Simulation summary

* SrAgAs in P63/mmc: HSE06 with spin-orbit coupling difference between the direct and fundamental band gaps (HSE06+SOC) 0.00 eV, SOC-induced band gap narrowing (HSE06) 0.07 eV
* RbAgHfTe3 in P21/m: HSE06 with spin-orbit coupling difference between the direct and fundamental band gaps (HSE06+SOC) 0.04 eV, SOC-induced band gap narrowing (HSE06) 0.16 eV
* CaGeTe2 in R-3m: HSE06 with spin-orbit coupling difference between the direct and fundamental band gaps (HSE06+SOC) 0.00 eV, SOC-induced band gap narrowing (HSE06) 0.22 eV
* TlGaSe2 in I4/mcm: HSE06 with spin-orbit coupling difference between the direct and fundamental band gaps (HSE06+SOC) 0.00 eV, SOC-induced band gap narrowing (HSE06) 0.20 eV
* TlGaTe2 in I4/mcm: HSE06 with spin-orbit coupling difference between the direct and fundamental band gaps (HSE06+SOC) 0.00 eV, SOC-induced band gap narrowing (HSE06) 0.20 eV
* AgAlSnS4 in I-4: HSE06 with spin-orbit coupling difference between the direct and fundamental band gaps (HSE06+SOC) 0.11 eV, SOC-induced band gap narrowing (HSE06) 0.01 eV
* Tl2SnSb2Se6 in P-3: HSE06 with spin-orbit coupling difference between the direct and fundamental band gaps (HSE06+SOC) 0.25 eV, SOC-induced band gap narrowing (HSE06) 0.04 eV